Calculated properties

gaseous CuCp(thf), name: (cyclopentadienyl)(tetrahydrofuran)copper by B2GP-PLYP-D3(BJ)//ωB97X-D3(BJ) (remark: not checked against measurements; the ion is at best metastable) → anion vertical detachment energy (the anion is in loosely held pieces) 1.35 eV
gaseous TeCl(NH2), name: amidochlorotellurium by ωB97M-V//ωB97X-D3(BJ) (remark: not checked against measurements; spin-contaminated) → anion vertical detachment energy 3.11 eV
gaseous AlMe2(Me-amd), name: (N,N'-dimethylacetamidinato)dimethylaluminium by r2SCAN-D4//ωB97X-D3(BJ) (remark: not checked against measurements; the ion is at best metastable) → anion vertical detachment energy 0.50 eV
gaseous HfCl(OEt), name: chloro(ethoxo)hafnium by CCSD(T)//ωB97X-D3(BJ) (remark: not checked against measurements) → anion vertical detachment energy 0.80 eV